[hybrid DFT (HSE06)] CmPd3 (space group Pm-3m): highest spin moment of any atom = 6.828 μ_B
[hybrid DFT (HSE06)] Ba3LaFe2O9 (space group P-3m1): highest spin moment of any atom = 3.242 μ_B
[DFT (PBEsol)] NdTlSe2 (space group R-3m), (11-20) surface, 4.2 Å film (remark: not the ground state): highest spin moment of any atom = 2.979 μ_B
[DFT (PBEsol)] Na4MoN2O2 (space group P-1), Cl substituting for O (4-fold site), 1 in 8 (remark: doubtful: differences from other cells or methods may come from unequal k-meshes, smearings or other settings): highest spin moment of any atom = 0.278 μ_B
[hybrid DFT (HSE06)] Cs4AuBr3 (space group Cmmm), bromine-site selenium (site 1 of 2), sublattice concentration 1/12 (remark: doubtful: two programs disagree under PBEsol): highest spin moment of any atom = 0.870 μ_B
[PBEsol+SOC] Ba3Fe2O5Br2 (space group I2_13) (remark: not the ground state): highest spin moment of any atom = 3.874 μ_B, maximum absolute m_orb over all atomic sites = 0.016 μ_B
[DFT (r2SCAN)] NiBi2F8, sheet: highest spin moment of any atom = 1.751 μ_B
[hybrid DFT (HSE06)] Zn17BS18 (space group R3m) (remark: doubtful): highest spin moment of any atom = 0.031 μ_B
[hybrid DFT (HSE06)] Ba2IrBiO6 (space group P-1) (remark: doubtful): highest spin moment of any atom = 1.046 μ_B
[rVV10+SOC] NpOI (space group P4/nmm): highest spin moment of any atom = 3.602 μ_B, maximum absolute m_orb over all atomic sites = 2.896 μ_B
[DFT (PBEsol)] TbTlSe2 (space group R-3m), (11-20) face, 6.2 Å thick: highest spin moment of any atom = 5.898 μ_B
[HISS] LiVSi2O6 clinopyroxene (space group C2/c), (001) face, 9.9 Å thick: highest spin moment of any atom = 1.618 μ_B